Computed values

Hf2CB (I41/amd) / DFT (r2SCAN) / resistivity from phonons at 300 K (in the basal plane): 7.500 μΩ cm / resistivity from phonons at 300 K (along c): 13.83 μΩ cm / electron-phonon coupling constant λ: 0.304 / electrons' mean free path at 300 K: 13.62 nm